First-principles data

AsTe2 in No. 166; HSE06+D3(BJ); formation enthalpy: 0.09 eV per atom
Hf2Pt3Ni3 in No. 47; r2SCAN; formation enthalpy: -0.87 eV per atom
Fe4Ni2AlGa in No. 115; PBEsol; formation enthalpy: -0.24 eV per atom
CuPt4Ni3 in I4/mmm; AM05 (remark: doubtful: it includes the strain energy of another functional's geometry); formation enthalpy: -0.08 eV per atom
Ru4Ga in No. 87; r2SCAN (remark: doubtful: it includes the strain energy of another functional's geometry); formation enthalpy: 0.02 eV per atom
RbAgHgTe2 in No. 119; HSE06; formation enthalpy: -0.55 eV per atom
Au2AgCu2Zn2 in C2/m; PBEsol; formation enthalpy: -0.10 eV per atom
AuNi4In in No. 187; MS-B86bl (remark: doubtful: it includes the strain energy of another functional's geometry); formation enthalpy: 0.10 eV per atom